First-principles data

Ni$_8$Al$_2$Sb (space group C2/m) | r2SCAN meta-GGA | n(Ni 3d) per atom summed over filled states: 8.9 | occupied Ni 3d band center relative to the Fermi level: -1.92 eV | n(Al 3p) per atom summed over filled states: 2.5 | occupied Al 3p band center relative to the Fermi level: -4.25 eV | n(Sb 5s) per atom summed over filled states: 1.6 | occupied Sb 5s band center relative to the Fermi level: -11.05 eV
SrMgAl (space group Imma) | r2SCAN meta-GGA | absolute value of the nuclear quadrupole coupling constant of magnesium: 1.16 MHz | highest Mg NQR frequency: 0.332 MHz | main component V$_{zz}$ of the EFG tensor at Al: 1.40 ×10²¹ V/m² | EFG asymmetry parameter η at the Al site: 0.05 | absolute value of the nuclear quadrupole coupling constant of aluminum: 4.95 MHz | highest Al NQR frequency: 1.49 MHz
Na$_3$Cd$_2$RuO$_6$ (space group C2/m) | r2SCAN meta-GGA | computed bandgap: 1.33 eV
Fe$_3$P$_6$O$_{20}$ (space group C222$_1$) | r2SCAN+U | electron effective mass m*: 21.00 mₑ
Cs$_3$MoCl$_6$ (space group P$\bar{3}$1c) | r2SCAN+U+rVV10 | depth of the other spin channel's band edge below the valence band maximum: 0.88 eV | conduction band edge splitting ΔE$_c$ between spin channels: 0.45 eV
Ti$_3$Ta$_2$Ge$_3$ (space group P6$_3$/mcm) | r2SCAN meta-GGA | ΔE$_f$: -0.58 eV per atom
Ba$_3$Pd$_6$In$_5$ (space group Immm) | r2SCAN meta-GGA | real part of the dielectric function at 633 nm: -4.9 | imaginary part of the relative permittivity at 633 nm: 12
Ba$_2$Rh$_4$InSn$_3$ (space group P$\bar{4}$m2) | r2SCAN meta-GGA | CIE L*: 80 | a* coordinate in CIELAB color space: -5 | yellowness (b*): 6 | CIELAB chroma: 8
KCoMoCl$_6$ (space group C2) | r2SCAN+U+rVV10 | absolute value of the nuclear quadrupole coupling constant of cobalt: 84.3 MHz | highest Co NQR frequency: 18.1 MHz | main component V$_{zz}$ of the EFG tensor at Mo: 0.73 ×10²¹ V/m² | EFG asymmetry parameter η at the Mo site: 0.30 | absolute value of the nuclear quadrupole coupling constant of molybdenum: 0.391 MHz | highest Mo NQR frequency: 0.115 MHz
C$_{12}$H$_{19}$BiN$_2$O$_4$S (space group Pc) | r2SCAN+rVV10 shifted to the HSE06 gap | direct absorption edge (α = 1 μm⁻¹): 5.17 eV | computed absorption onset energy minus bandgap: 0.08 eV | direct absorption edge (α = 10 μm⁻¹): 5.31 eV | absorption coefficient at 589 nm from direct transitions: 0.00 per μm | theoretical maximum power conversion efficiency of a 0.5 μm thick solar cell from direct absorption: 0.0 %
AgSb (space group Cmcm) | r2SCAN+rVV10 | width of the hyperbolic region: 0.00 eV | mean interband ε″ (800–2500 nm): 38
Zr$_3$Ru$_4$Sn (space group R$\bar{3}$m) | r2SCAN meta-GGA | incompressibility: 200 GPa
NiPdV$_2$O$_8$ (space group P$\bar{3}$m1) | r2SCAN+U | incompressibility: 120 GPa
La$_5$CoGa$_2$ (space group Pbam) | r2SCAN meta-GGA | electronic DOS at the Fermi energy: 0.81 per eV per atom
Ca$_2$RhGa$_2$ (space group C2/m) | r2SCAN meta-GGA | CIE L*: 80 | a* coordinate in CIELAB color space: -1 | yellowness (b*): 6 | CIELAB chroma: 6
IrPdZnGa (space group F$\bar{4}$3m) | r2SCAN meta-GGA | n(Ir 5d) per atom summed over filled states: 8.3 | occupied Ir 5d band center relative to the Fermi level: -2.93 eV | n(Pd 4d) per atom summed over filled states: 9.4 | occupied Pd 4d band center relative to the Fermi level: -3.85 eV | n(Zn 3d) per atom summed over filled states: 10 | occupied Zn 3d band center relative to the Fermi level: -7.73 eV
SrCdInCl$_5$ (space group C2/c) | r2SCAN+rVV10 | ΔE$_f$: -1.79 eV per atom
ScAlB$_4$ (space group Pbam) | r2SCAN meta-GGA | real part of the dielectric function at 633 nm: 0.99 | imaginary part of the relative permittivity at 633 nm: 11
Y$_3$TaB$_7$ (space group Cmcm) | r2SCAN meta-GGA | stiffness coefficient c$_{11}$: 346 GPa | stiffness coefficient c$_{12}$: 85.2 GPa | stiffness coefficient c$_{13}$: 77.8 GPa | stiffness coefficient c$_{22}$: 304 GPa | stiffness coefficient c$_{23}$: 90.5 GPa | stiffness coefficient c$_{33}$: 365 GPa
BaZnSiO$_4$ (space group P6$_3$) | r2SCAN meta-GGA | hydrostatic pressure coefficient of the energy gap: 42.0 meV/GPa | computed volume deformation potential of the band gap a$_V$: -3.48 eV | computed volume deformation potential of the minimum direct band gap: -3.53 eV | bulk modulus (K): 82.8 GPa
CuNb$_2$O$_6$ (space group Pbcn) | r2SCAN meta-GGA | hole effective mass along c: 7.1 mₑ | m$_h$* along a: 10 mₑ | m$_h$* (∥ b): 32 mₑ
Li4PtTiO6 (space group C2) | r2SCAN + SOC | VB spin splitting: 150 meV | spin-splitting energy ΔE (CB): 61 meV
Zr$_2$FeNi (space group Amm2) | r2SCAN meta-GGA | ΔE$_f$: -0.17 eV per atom
MgMoRh6 (space group P4/mmm) | r2SCAN meta-GGA | Mo 4d partial density of states at the Fermi level per eV per Mo atom: 1.01 | Rh 4d partial density of states at the Fermi level per eV per Rh atom: 0.99